Simulation summary

amorphous SiO2 surface with an OH density of 4.1 nm⁻², reaction O-[C3H9Si]* + MoO2Cl2 → O-MoO2Cl* + [C3H9Si]Cl at a full inhibitor layer of (diethylamino)trimethylsilane (bound by SiMe3(NEt2) + H* → SiC3H9* + C4H11N; 2.8 per nm²), less one molecule per cell,, surface cell area 1.45 nm², p = 10 Pa
functional: transition-state theory on HSE06-D3(BJ)//r2SCAN+rVV10
remark: not checked against measurements; one patch of a glass that a learned potential made; the slab has a lower form; with estimated vibrations
log10 of the net rate per site in s⁻¹, ignoring competing reactions (250 °C): -9.8
log10 of the net rate per site in s⁻¹, ignoring competing reactions (400 °C): -7.7
log10 of the net rate per site in s⁻¹, ignoring competing reactions (550 °C): -6.3